TiMo5Si2 [P-4m2], (110) surface, ending in 2 Si over 2 Mo
functional: DFT (r2SCAN)
WF: 4.62 eV

Ca2Ni3CuSi2(10-10) surface [P3m1], CaNi2 termination above 2 Si
functional: DFT (r2SCAN)
WF: 3.36 eV

MgIr2O6(001) surface [P42/mnm], half a layer of MgO2 termination above IrO2
functional: DFT (r2SCAN)
WF: 5.09 eV

η-MgZn2(10-11) surface, half a layer of Mg termination above 2 Zn
functional: DFT (r2SCAN)
WF: 4.29 eV

Sc2GeS [R-3m], (10-14) surface, ending in Sc2GeS over Sc2GeS
functional: DFT (r2SCAN)
WF: 4.01 eV

Mg2CoIr5B2 [P4/mbm], (110) surface, ending in MgIr2 over B
functional: DFT (r2SCAN)
WF: 4.81 eV

BaPt5(10-10) surface [P6/mmm], BaPt termination above Pt
functional: DFT (r2SCAN)
WF: 2.98 eV

Sr6Zn2N [P21/c], (010) surface, ending in Sr over Sr and Zn
functional: DFT (r2SCAN)
WF: 2.48 eV